Simulation summary

Within HSEsol, magnesium bromide in R-3m (in the unit cell of MgCl2) is found to have a theoretical band gap of 5.82 eV. In the lab, unstrained MgBr2 (P-3m1) shows a band gap of 8.2 eV.